Relaxed structures from a DFT study of a Si vacancy near the interface of SiO2 on relaxed Si0.25Ge0.75(001)

They can include metastable forms and reference structures, such as a clean host or a free molecule. Learned potentials proposed many of the starting structures, and made any amorphous part.

A periodic cell (Ge70H4O72Si65, charge +2), relaxed in r2SCAN:
211
Lattice="11.2212 0 0 0 11.2212 0 0.0683 0.5976 30.4881" pbc="T T T"
O 10.571 5.578 0.139
O 11.119 0.312 0.372
Ge 6.653 1.16 0.513
Ge 1.659 7.424 0.479
O 5.357 9.295 0.477
O 3.563 11.117 0.454
Si 4.781 4.813 0.703
Si 6.672 6.369 0.719
Si 0.953 1.487 0.8
Si 10.063 10.364 0.821
Si 9.629 4.495 0.893
Si 5.872 8.358 1.715
Si 2.743 0.377 1.815
Ge 5.648 2.93 1.933
Ge 2.89 5.808 1.866
Ge 8.327 0.175 2.039
Ge 0.084 8.637 1.961
Ge 11.035 3.029 2.113
Ge 8.293 5.742 2.332
Ge 4.144 1.599 3.336
Ge 1.441 4.402 3.328
Ge 4.279 7.253 3.281
Ge 7.034 9.801 3.329
Ge 1.561 10.021 3.312
Ge 9.849 7.267 3.422
Ge 9.688 1.592 3.517
Ge 6.996 4.181 3.589
Ge 0.012 0.129 4.749
Si 2.897 8.613 4.744
Ge 5.564 11.289 4.675
Si 2.792 2.996 4.773
Ge 5.546 5.73 4.789
Ge 0.016 5.775 4.778
Si 8.463 8.597 4.846
Si 8.415 2.929 4.998
Ge 1.457 7.215 6.117
Si 4.212 9.965 6.146
Ge 6.97 1.463 6.173
Ge 1.385 1.578 6.163
Si 4.149 4.365 6.169
Si 9.843 4.369 6.206
Ge 7.031 7.138 6.157
Si 9.851 9.976 6.181
Ge 2.828 0.148 7.543
Ge 5.56 2.926 7.54
Ge 5.617 8.582 7.537
Ge 11.17 2.974 7.637
Ge 8.452 5.717 7.619
Ge 2.797 5.759 7.567
Ge 11.235 8.582 7.566
Ge 8.43 11.345 7.595
Ge 4.21 7.186 8.949
Ge 4.186 1.565 9.007
Ge 1.428 4.338 9.011
Ge 7.02 4.254 8.988
Ge 9.812 7.192 9.01
Ge 7.038 9.935 8.991
Ge 1.435 9.975 8.98
Ge 9.694 1.603 9.091
Si 2.849 2.994 10.402
Ge 5.624 5.727 10.385
Ge 11.242 5.768 10.388
Si 2.874 8.605 10.403
Si 8.436 8.596 10.395
Ge 5.673 11.409 10.378
Ge 11.216 11.4 10.432
Ge 7.211 1.703 11.616
Si 4.273 9.985 11.746
Si 9.823 9.953 11.746
Ge 1.479 1.605 11.793
Si 4.217 4.366 11.771
Ge 1.49 7.176 11.779
Ge 7.027 7.192 11.753
Si 10.015 4.514 11.997
Ge 5.736 3.076 13.098
Ge 11.206 8.548 13.097
Ge 2.935 11.388 13.142
Ge 8.523 11.43 13.123
Ge 2.853 5.724 13.215
Ge 8.377 5.743 13.172
Ge 5.6 8.586 13.179
Ge 0.077 2.979 13.271
Ge 1.421 9.966 14.421
Ge 4.413 1.589 14.533
Ge 7.104 9.959 14.528
Ge 9.89 7.088 14.566
Ge 4.165 7.201 14.64
Ge 9.848 1.607 14.657
Ge 7.006 4.451 14.71
Ge 1.506 4.373 14.768
Si 2.689 8.605 15.918
Si 8.531 8.557 15.893
Ge 0.113 11.352 15.949
Si 2.96 2.871 16.018
Si 8.455 3.035 16.01
Ge 5.8 11.373 15.985
Ge 5.583 5.933 16.148
Ge 0.04 5.808 16.168
Ge 3.811 10.378 17.014
Si 2.086 0.865 17.104
Si 10.332 9.52 17.107
Si 7.238 1.558 17.347
Si 0.861 7.85 17.265
Si 4.296 4.312 17.393
Si 7.084 7.415 17.414
Ge 9.926 4.204 17.531
H 10.95 3.151 17.976
O 8.448 0.902 18.267
O 7.793 6.292 18.337
O 6.517 8.567 18.439
O 3.299 5.086 18.479
H 4.039 10.035 18.48
Si 5.576 2.674 18.56
O 9.885 9.933 18.632
O 1.895 0.808 18.752
O 1.053 7.726 18.903
O 4.381 1.629 18.976
Si 8.899 5.538 19.244
Si 9.019 11.085 19.381
O 0.9 5.245 19.632
Si 2.938 1.6 19.718
O 2.268 3.051 19.806
Si 2.385 4.634 19.751
O 9.967 6.651 19.757
O 6.283 3.188 19.915
Si 0.347 6.73 19.98
Si 6.661 9.165 19.952
O 7.707 10.392 20.029
O 9.988 0.618 20.45
O 8.159 4.882 20.527
O 5.207 9.683 20.469
Si 6.721 4.29 21.004
O 5.577 5.43 21.017
O 7.157 8.005 20.983
O 3.188 1.012 21.178
O 2.99 5.117 21.151
O 3.961 7.51 21.259
O 0.69 7.176 21.48
Si 4.224 5.979 21.704
Si 4.419 8.991 21.722
Si 10.565 11.473 21.939
O 3.132 9.837 22.179
O 10.048 9.96 22.151
O 0.955 11.457 22.171
O 6.848 3.519 22.399
Si 2.561 11.349 22.372
Si 6.942 7.985 22.599
O 5.544 8.783 22.897
O 9.909 1.252 23.014
O 6.894 6.47 23.146
Si 0.523 6.922 23.07
O 4.229 5.82 23.31
O 11.037 5.503 23.373
O 8.156 8.667 23.365
Si 9.669 9.153 23.488
O 10.772 8.021 23.718
O 3.102 0.649 23.803
O 1.953 7.011 23.796
Si 6.573 3.062 23.924
O 5.193 2.244 24.069
O 7.726 2.019 24.348
Si 9.338 1.968 24.346
O 9.869 3.47 24.348
Si 3.221 6.304 24.488
Si 10.149 5.01 24.632
Si 7.184 5.933 24.656
O 6.577 4.432 24.811
O 8.786 5.859 24.82
O 9.665 10.09 24.768
Si 4.081 1.386 24.869
O 2.795 5.013 25.346
O 3.948 7.384 25.438
O 9.824 1.234 25.707
O 3.173 2.432 25.693
O 6.543 7.003 25.705
O 4.754 11.582 25.947
O 10.983 5.164 26.004
Si 10.225 10.919 25.993
O 0.617 10.776 26.119
Si 3.21 3.872 26.399
Si 5.204 7.595 26.436
O 5.226 9.159 26.875
O 4.651 4.179 27.064
Si 4.507 10.581 27.209
O 9.575 10.303 27.348
O 2.903 10.427 27.389
Si 1.42 11.023 27.507
O 2.183 3.849 27.624
Si 10.73 5.08 27.586
O 1.324 1.374 27.83
O 5.02 6.707 27.784
O 9.226 5.589 27.946
O 10.932 3.559 28.149
Si 5.233 5.155 28.201
O 6.793 4.743 28.347
O 0.574 6.09 28.294
Si 1.17 2.87 28.383
Si 10.287 9.755 28.687
O 0.627 10.224 28.681
O 5.035 11.164 28.657
O 10.322 8.156 28.883
Si 8.066 5.428 29.052
Si 0.16 7.082 29.503
O 4.508 4.963 29.643
O 7.53 6.827 29.737
H 7.433 2.331 29.784
O 9.475 10.386 29.935
O 1.544 2.851 29.955
O 8.667 4.481 30.251
Si 5.083 11.331 30.283
H 2.744 9.05 30.479

A periodic cell (Ge70H4O72Si65), relaxed in r2SCAN:
211
Lattice="11.2212 0 0 0 11.2212 0 0.0683 0.5976 30.4881" pbc="T T T"
O 10.559 5.564 0.099
O 11.129 0.315 0.339
O 3.569 11.117 0.435
Ge 6.667 1.169 0.507
Ge 1.663 7.418 0.473
O 5.369 9.291 0.45
Si 4.79 4.814 0.702
Si 6.676 6.371 0.713
Si 0.963 1.481 0.801
Si 10.077 10.37 0.814
Si 9.627 4.486 0.883
Si 5.876 8.362 1.707
Si 2.752 0.368 1.81
Ge 5.655 2.934 1.929
Ge 2.9 5.81 1.86
Ge 8.341 0.177 2.031
Ge 0.093 8.64 1.95
Ge 11.044 3.03 2.099
Ge 8.299 5.739 2.316
Ge 4.154 1.597 3.321
Ge 1.446 4.405 3.316
Ge 4.285 7.264 3.276
Ge 7.038 9.807 3.313
Ge 1.576 10.016 3.308
Ge 9.853 7.264 3.405
Ge 9.704 1.591 3.517
Ge 6.997 4.19 3.592
Ge 0.036 0.123 4.748
Si 2.805 3.002 4.75
Ge 5.57 11.292 4.667
Ge 0.029 5.787 4.762
Ge 5.547 5.752 4.793
Si 2.905 8.616 4.752
Si 8.468 8.597 4.819
Si 8.425 2.932 4.99
Ge 1.428 1.58 6.144
Ge 1.463 7.215 6.13
Ge 6.969 1.46 6.161
Si 4.143 4.367 6.16
Si 9.861 4.388 6.179
Ge 7.042 7.166 6.153
Si 4.224 9.97 6.157
Si 9.857 9.957 6.16
Ge 5.579 2.963 7.519
Ge 2.858 0.161 7.568
Ge 11.205 2.968 7.574
Ge 8.44 5.73 7.579
Ge 2.795 5.758 7.588
Ge 5.631 8.607 7.564
Ge 11.232 8.573 7.581
Ge 8.459 11.339 7.557
Ge 4.234 1.597 9.022
Ge 9.637 1.707 8.99
Ge 7.166 4.146 8.969
Ge 1.392 4.334 9.022
Ge 4.238 7.171 8.97
Ge 9.801 7.158 9.02
Ge 1.422 9.995 8.989
Ge 7.064 9.979 9.017
Ge 11.154 0.246 10.397
Ge 5.795 0.316 10.436
Si 2.842 2.996 10.404
Ge 11.075 5.607 10.433
Ge 5.697 5.672 10.364
Si 2.857 8.59 10.412
Si 8.43 8.583 10.407
Ge 1.392 7.099 11.73
Si 4.308 10.027 11.721
Si 9.808 9.978 11.737
Ge 1.443 1.621 11.799
Ge 7.411 1.937 11.796
Si 4.224 4.373 11.763
Ge 7.05 7.148 11.791
Ge 9.513 4.061 11.861
Ge 11.183 8.54 13.074
Ge 2.918 11.388 13.126
Ge 5.709 3.119 13.171
Ge 2.824 5.724 13.193
Si 8.376 5.727 13.202
Ge 5.596 8.587 13.165
Ge 8.536 11.426 13.184
Ge 11.242 2.994 13.269
Ge 1.404 9.953 14.403
Ge 4.383 1.604 14.542
Ge 9.827 7.065 14.525
Ge 7.1 9.951 14.539
Ge 4.138 7.206 14.616
Ge 9.887 1.583 14.701
Ge 1.467 4.347 14.736
Ge 6.993 4.526 14.735
Si 8.52 8.54 15.899
Si 2.671 8.601 15.91
Si 2.925 2.873 16.026
Si 8.439 3.04 15.994
Ge 0.12 11.322 15.978
Ge 5.781 11.373 15.981
Ge 11.244 5.816 16.13
Ge 5.544 5.964 16.169
Ge 3.801 10.368 17.016
Si 2.082 0.855 17.119
Si 10.322 9.495 17.112
Si 7.226 1.561 17.331
Si 0.846 7.828 17.253
Si 4.271 4.313 17.39
Si 7.061 7.427 17.421
Ge 9.907 4.22 17.503
H 10.924 3.18 17.996
O 8.43 0.902 18.273
O 7.754 6.313 18.376
Si 5.571 2.686 18.54
O 3.281 5.057 18.514
O 6.51 8.591 18.457
H 4.015 10.018 18.484
O 9.874 9.922 18.645
O 1.893 0.807 18.778
O 1.057 7.699 18.901
O 4.381 1.646 18.995
Si 8.89 5.541 19.227
Si 9.015 11.086 19.371
Si 2.942 1.594 19.73
O 0.884 5.223 19.678
Si 2.37 4.617 19.782
O 9.957 6.65 19.765
O 2.258 3.035 19.887
O 6.279 3.192 19.907
Si 0.337 6.721 19.974
Si 6.663 9.183 19.96
O 7.712 10.405 20.06
O 9.992 0.619 20.445
O 8.165 4.883 20.53
O 5.215 9.703 20.502
Si 6.727 4.288 20.988
O 5.58 5.428 21.031
O 7.154 8.017 20.995
O 3.207 0.984 21.186
O 2.982 5.124 21.178
O 3.971 7.513 21.26
O 0.677 7.183 21.479
Si 4.226 5.981 21.704
Si 4.423 8.991 21.736
Si 10.569 11.47 21.925
O 10.053 9.958 22.148
O 3.129 9.821 22.209
O 0.957 11.453 22.178
O 6.857 3.516 22.389
Si 2.564 11.339 22.376
Si 6.943 7.988 22.605
O 5.54 8.772 22.919
O 9.914 1.25 23.007
O 6.909 6.47 23.147
Si 0.517 6.926 23.063
O 4.238 5.839 23.316
O 11.035 5.506 23.375
O 8.153 8.676 23.376
Si 9.67 9.157 23.486
O 10.767 8.02 23.724
O 3.102 0.645 23.81
O 1.947 7.014 23.794
Si 6.577 3.06 23.907
O 5.192 2.248 24.057
O 7.722 2.005 24.337
Si 9.334 1.966 24.332
O 9.844 3.475 24.324
Si 3.217 6.31 24.485
Si 10.145 5.008 24.631
Si 7.186 5.93 24.656
O 6.588 4.425 24.803
O 8.788 5.864 24.834
O 9.671 10.104 24.758
Si 4.086 1.39 24.864
O 2.788 5.013 25.332
O 3.935 7.387 25.447
O 9.828 1.244 25.698
O 3.183 2.439 25.688
O 6.532 6.998 25.698
O 4.769 11.592 25.941
O 10.984 5.135 25.999
Si 10.234 10.929 25.986
O 0.626 10.789 26.101
Si 3.213 3.881 26.393
Si 5.199 7.598 26.436
O 5.231 9.166 26.86
O 4.654 4.2 27.047
Si 4.518 10.591 27.206
O 9.587 10.309 27.337
O 2.911 10.434 27.363
Si 1.43 11.03 27.493
O 2.187 3.853 27.617
Si 10.733 5.076 27.585
O 1.335 1.382 27.81
O 5.019 6.718 27.784
O 9.227 5.582 27.93
O 10.943 3.557 28.153
Si 5.238 5.163 28.2
O 6.799 4.752 28.32
O 0.578 6.095 28.27
Si 1.181 2.872 28.388
O 5.043 11.173 28.646
Si 10.298 9.756 28.68
O 0.639 10.228 28.659
O 10.335 8.157 28.856
Si 8.069 5.428 29.046
Si 0.169 7.081 29.494
O 4.514 4.959 29.633
O 7.532 6.827 29.719
H 7.425 2.319 29.753
O 1.568 2.843 29.949
O 9.487 10.39 29.92
O 8.665 4.471 30.231
Si 5.096 11.337 30.283
H 2.736 9.037 30.431

A periodic cell (Ge70H4O72Si65, charge -2), relaxed in r2SCAN:
211
Lattice="11.2212 0 0 0 11.2212 0 0.0683 0.5976 30.4881" pbc="T T T"
O 10.566 5.553 0.084
O 11.132 0.329 0.329
O 5.368 9.293 0.447
O 3.566 11.124 0.426
Ge 6.673 1.177 0.508
Ge 1.674 7.424 0.495
Si 4.802 4.818 0.715
Si 6.685 6.381 0.726
Si 0.968 1.489 0.817
Si 10.085 10.383 0.827
Si 9.634 4.489 0.894
Si 5.881 8.37 1.716
Si 2.757 0.373 1.818
Ge 5.664 2.937 1.941
Ge 2.914 5.812 1.875
Ge 8.344 0.188 2.039
Ge 0.097 8.655 1.964
Ge 11.049 3.039 2.113
Ge 8.312 5.749 2.324
Ge 4.16 1.598 3.332
Ge 1.456 4.413 3.335
Ge 4.302 7.266 3.292
Ge 7.04 9.815 3.323
Ge 1.581 10.031 3.325
Ge 9.862 7.279 3.425
Ge 9.707 1.6 3.53
Ge 7.012 4.193 3.601
Ge 5.576 11.298 4.687
Ge 0.035 0.14 4.767
Si 2.817 3.006 4.766
Ge 5.567 5.749 4.811
Ge 0.039 5.799 4.779
Si 2.912 8.621 4.759
Si 8.472 8.614 4.837
Si 8.433 2.939 5.008
Ge 1.476 7.228 6.149
Ge 6.975 1.465 6.186
Ge 1.427 1.599 6.163
Si 4.167 4.361 6.182
Si 9.875 4.399 6.195
Ge 7.063 7.164 6.17
Si 4.225 9.969 6.173
Si 9.85 9.986 6.189
Ge 8.459 0.149 7.615
Ge 2.85 0.169 7.574
Ge 5.596 2.958 7.564
Ge 11.209 2.985 7.604
Ge 8.457 5.731 7.606
Ge 2.815 5.756 7.597
Ge 5.643 8.6 7.571
Ge 11.229 8.594 7.588
Ge 4.236 1.56 9.045
Ge 7.246 4.097 9.013
Ge 1.402 4.37 9.039
Ge 4.261 7.159 8.991
Ge 9.842 7.164 9.034
Ge 1.41 10.016 9.01
Ge 7.035 9.978 9.04
Ge 9.593 1.807 9.056
Ge 11.13 0.271 10.427
Si 2.843 2.992 10.394
Ge 5.724 5.645 10.389
Si 2.858 8.59 10.426
Si 8.435 8.58 10.394
Ge 5.724 0.239 10.507
Ge 11.139 5.669 10.493
Ge 7.378 1.873 11.547
Ge 9.55 4.065 11.613
Ge 1.434 7.134 11.727
Si 4.267 9.978 11.728
Si 9.778 9.984 11.749
Ge 1.44 1.639 11.814
Si 4.238 4.336 11.773
Ge 7.083 7.132 11.801
Ge 5.733 2.999 13.1
Si 8.471 5.679 13.122
Ge 11.179 8.543 13.068
Ge 2.911 11.381 13.133
Ge 8.42 11.427 13.126
Ge 11.203 3.064 13.203
Ge 2.832 5.711 13.189
Ge 5.601 8.565 13.171
Ge 1.391 9.954 14.4
Ge 4.364 1.622 14.547
Ge 9.808 7.065 14.511
Ge 9.855 1.583 14.601
Ge 7.016 4.481 14.625
Ge 4.149 7.182 14.614
Ge 7.108 9.927 14.553
Ge 1.456 4.323 14.718
Si 8.431 3.017 15.941
Si 8.515 8.52 15.916
Si 2.668 8.589 15.898
Ge 0.086 11.345 15.944
Si 2.901 2.867 16.04
Ge 5.761 11.358 15.974
Ge 11.247 5.823 16.101
Ge 5.584 5.917 16.121
Ge 3.776 10.365 17.015
Si 2.049 0.854 17.114
Si 10.319 9.503 17.093
Si 0.838 7.829 17.235
Si 7.224 1.552 17.305
Ge 9.896 4.212 17.448
Si 4.286 4.295 17.366
Si 7.066 7.389 17.415
H 10.911 3.184 17.977
O 8.424 0.908 18.279
O 7.727 6.297 18.427
Si 5.569 2.667 18.519
O 3.328 5.073 18.515
O 6.495 8.558 18.458
H 3.96 10 18.487
O 9.9 9.931 18.647
O 1.877 0.798 18.79
O 1.041 7.699 18.898
O 4.393 1.606 18.985
Si 8.892 5.499 19.204
Si 9.018 11.083 19.353
Si 2.952 1.582 19.707
O 0.912 5.211 19.668
Si 2.404 4.618 19.758
O 9.957 6.6 19.779
O 2.3 3.036 19.875
O 6.235 3.168 19.923
Si 6.668 9.168 19.941
Si 0.338 6.699 19.952
O 7.724 10.384 20.051
O 9.98 0.617 20.454
O 8.178 4.826 20.52
O 5.229 9.703 20.507
Si 6.73 4.266 20.97
O 5.605 5.431 21.041
O 7.156 8.015 21
O 3.207 0.99 21.183
O 2.999 5.12 21.172
O 3.981 7.512 21.268
O 0.68 7.157 21.469
Si 4.241 5.975 21.695
Si 4.433 8.993 21.731
Si 10.569 11.466 21.921
O 3.137 9.823 22.208
O 10.066 9.95 22.155
O 0.958 11.452 22.185
O 6.859 3.512 22.389
Si 2.569 11.341 22.365
Si 6.945 7.993 22.603
O 5.543 8.775 22.926
O 9.916 1.238 23.017
Si 0.516 6.9 23.045
O 6.915 6.478 23.155
O 4.244 5.833 23.312
O 11.033 5.482 23.374
O 8.153 8.684 23.381
Si 9.677 9.143 23.483
O 10.759 7.99 23.71
O 3.104 0.644 23.807
O 1.94 6.992 23.794
Si 6.577 3.06 23.902
O 5.195 2.244 24.059
O 7.722 2.007 24.34
Si 9.334 1.955 24.338
O 9.858 3.46 24.355
Si 3.222 6.302 24.477
Si 10.15 5 24.639
Si 7.186 5.928 24.657
O 6.585 4.423 24.802
O 8.788 5.85 24.838
O 9.694 10.075 24.768
Si 4.087 1.384 24.863
O 2.808 5.007 25.336
O 3.936 7.388 25.434
O 9.811 1.223 25.704
O 3.188 2.434 25.692
O 6.533 6.995 25.703
O 4.774 11.586 25.938
O 10.992 5.15 26.002
Si 10.238 10.914 25.993
O 0.632 10.797 26.106
Si 3.226 3.876 26.401
Si 5.194 7.594 26.433
O 5.226 9.162 26.858
O 4.667 4.188 27.055
Si 4.522 10.592 27.213
O 9.595 10.297 27.344
O 2.913 10.444 27.36
Si 1.433 11.041 27.5
O 2.196 3.856 27.62
Si 10.742 5.092 27.592
O 1.338 1.394 27.807
O 5.005 6.71 27.775
O 9.235 5.593 27.931
O 10.952 3.569 28.149
Si 5.247 5.16 28.207
O 6.813 4.768 28.307
O 0.592 6.11 28.266
Si 1.187 2.881 28.399
O 5.048 11.172 28.645
Si 10.307 9.758 28.697
O 0.645 10.237 28.662
O 10.35 8.16 28.862
Si 8.078 5.44 29.054
Si 0.189 7.088 29.508
O 4.53 4.957 29.637
H 7.409 2.31 29.731
O 7.535 6.838 29.717
O 9.495 10.401 29.925
O 1.573 2.851 29.955
O 8.67 4.477 30.231
Si 5.1 11.344 30.293
H 2.737 9.037 30.418

A periodic cell (Ge70H4O72Si65, charge +2), relaxed in HSE06:
211
Lattice="11.2212 0 0 0 11.2212 0 0.0683 0.5976 30.4881" pbc="T T T"
O 10.551 5.596 0.152
O 11.116 0.308 0.392
Ge 6.648 1.161 0.515
Ge 1.65 7.421 0.489
O 5.362 9.293 0.483
O 3.57 11.108 0.476
Si 4.779 4.822 0.723
Si 6.669 6.368 0.742
Si 0.951 1.484 0.797
Si 10.063 10.36 0.83
Si 9.621 4.505 0.906
Si 5.87 8.359 1.723
Si 2.738 0.379 1.82
Ge 5.641 2.928 1.938
Ge 2.886 5.812 1.877
Ge 8.323 0.177 2.039
Ge 0.082 8.637 1.972
Ge 11.039 3.035 2.11
Ge 8.291 5.747 2.353
Ge 4.133 1.605 3.347
Ge 1.441 4.403 3.336
Ge 4.275 7.262 3.287
Ge 7.034 9.802 3.334
Ge 1.559 10.027 3.321
Ge 9.847 7.274 3.438
Ge 9.686 1.598 3.513
Ge 6.989 4.175 3.594
Ge 11.228 0.139 4.748
Si 2.897 8.621 4.749
Ge 5.558 11.29 4.672
Si 2.779 2.999 4.787
Ge 5.543 5.732 4.784
Ge 0.017 5.777 4.783
Si 8.463 8.608 4.855
Si 8.414 2.93 4.999
Ge 1.457 7.22 6.122
Ge 6.971 1.458 6.17
Ge 1.367 1.584 6.181
Si 4.143 4.372 6.168
Si 9.844 4.368 6.204
Ge 7.024 7.145 6.151
Si 4.209 9.971 6.152
Si 9.849 9.992 6.185
Ge 2.825 0.154 7.545
Ge 5.545 2.915 7.526
Ge 5.612 8.584 7.535
Ge 8.473 5.742 7.602
Ge 2.796 5.762 7.571
Ge 0.016 8.599 7.559
Ge 8.419 11.341 7.605
Ge 11.145 2.978 7.659
Ge 6.966 4.329 8.923
Ge 4.183 1.565 9.015
Ge 1.429 4.335 9.012
Ge 4.208 7.192 8.955
Ge 9.817 7.215 9.007
Ge 7.035 9.922 8.998
Ge 1.433 9.984 8.987
Ge 9.656 1.605 9.126
Si 2.85 2.998 10.408
Ge 5.622 5.746 10.411
Ge 0.052 5.808 10.365
Si 2.882 8.62 10.406
Si 8.438 8.594 10.409
Ge 5.683 11.412 10.377
Ge 11.214 11.404 10.441
Ge 7.253 1.698 11.584
Si 4.285 9.992 11.747
Ge 1.488 1.601 11.799
Si 4.224 4.361 11.773
Ge 1.508 7.188 11.784
Ge 7.046 7.188 11.787
Si 9.832 9.948 11.751
Ge 10.018 4.568 12.05
Ge 5.769 3.078 13.075
Ge 11.212 8.546 13.1
Ge 2.947 11.387 13.147
Ge 8.533 11.424 13.121
Ge 2.865 5.724 13.217
Si 8.347 5.778 13.212
Ge 5.601 8.591 13.187
Ge 0.104 2.955 13.308
Ge 1.428 9.963 14.426
Ge 4.437 1.597 14.521
Ge 9.879 7.07 14.548
Ge 7.114 9.962 14.527
Ge 4.167 7.205 14.648
Ge 9.847 1.596 14.667
Ge 7.025 4.467 14.696
Ge 1.519 4.38 14.774
Si 2.689 8.605 15.928
Si 8.539 8.555 15.887
Ge 0.125 11.354 15.948
Si 2.981 2.875 16.006
Si 8.461 3.041 16.006
Ge 5.81 11.379 15.982
Ge 5.595 5.932 16.144
Ge 0.038 5.81 16.163
Ge 3.819 10.385 17.008
Si 2.101 0.875 17.091
Si 10.339 9.524 17.098
Si 7.241 1.569 17.349
Si 0.855 7.85 17.266
Si 4.308 4.309 17.385
Si 7.1 7.41 17.41
Ge 9.941 4.197 17.526
H 10.963 3.139 17.965
O 8.444 0.917 18.273
O 7.821 6.287 18.319
O 6.531 8.554 18.438
O 3.309 5.088 18.459
H 4.045 10.046 18.476
Si 5.573 2.676 18.557
O 9.884 9.951 18.614
O 1.899 0.827 18.736
O 1.034 7.722 18.903
O 4.382 1.622 18.951
Si 8.906 5.522 19.238
Si 9.021 11.093 19.376
O 0.916 5.242 19.616
Si 2.946 1.606 19.704
Si 2.402 4.643 19.735
O 2.293 3.062 19.796
O 9.971 6.622 19.773
O 6.246 3.19 19.923
Si 6.668 9.164 19.944
Si 0.35 6.716 19.981
O 7.713 10.389 20.015
O 5.213 9.685 20.449
O 9.988 0.616 20.452
O 8.15 4.857 20.503
Si 6.716 4.282 21.003
O 5.588 5.434 21.043
O 7.156 8.016 20.986
O 3.008 5.133 21.128
O 3.193 1.024 21.164
O 3.978 7.522 21.26
O 0.694 7.149 21.483
Si 4.23 5.991 21.705
Si 4.427 9.007 21.709
Si 10.577 11.486 21.939
O 3.14 9.856 22.159
O 10.075 9.975 22.165
O 0.966 11.482 22.163
O 6.861 3.51 22.392
Si 2.57 11.366 22.361
Si 6.94 8.013 22.6
O 5.547 8.816 22.886
O 9.919 1.265 23.012
Si 0.515 6.913 23.073
O 6.889 6.505 23.159
O 4.206 5.835 23.308
O 11.036 5.496 23.387
O 8.151 8.708 23.35
Si 9.671 9.161 23.487
O 10.748 8.005 23.698
O 3.116 0.657 23.792
O 1.934 7.017 23.816
Si 6.582 3.063 23.917
O 5.217 2.225 24.064
Si 9.352 1.97 24.35
O 7.744 2.037 24.351
O 9.899 3.463 24.373
Si 3.21 6.314 24.495
Si 10.146 5.009 24.645
Si 7.175 5.938 24.656
O 6.561 4.439 24.789
O 8.773 5.84 24.817
O 9.674 10.069 24.783
Si 4.092 1.387 24.864
O 2.801 5.024 25.355
O 3.947 7.39 25.439
O 9.824 1.219 25.703
O 3.198 2.45 25.676
O 6.537 6.999 25.713
O 10.963 5.186 26.021
Si 10.225 10.909 26.001
O 4.744 11.583 25.953
O 0.614 10.765 26.125
Si 3.215 3.878 26.402
Si 5.2 7.599 26.439
O 5.222 9.162 26.875
O 4.643 4.189 27.087
Si 4.502 10.581 27.214
O 9.573 10.307 27.358
O 2.899 10.424 27.392
Si 1.418 11.018 27.507
O 2.175 3.838 27.613
Si 10.718 5.079 27.599
O 1.322 1.369 27.817
O 5.016 6.715 27.786
O 9.218 5.582 27.971
O 10.929 3.552 28.138
Si 5.227 5.168 28.218
O 0.564 6.078 28.315
Si 1.163 2.862 28.372
O 6.783 4.752 28.369
Si 10.289 9.756 28.692
O 0.626 10.228 28.685
O 5.026 11.159 28.664
O 10.328 8.159 28.877
Si 8.057 5.429 29.075
Si 0.149 7.081 29.511
O 4.504 4.991 29.66
H 7.423 2.338 29.784
O 7.522 6.824 29.762
O 1.532 2.837 29.944
O 9.482 10.38 29.944
O 8.658 4.484 30.272
Si 5.081 11.324 30.289
H 2.735 9.043 30.479
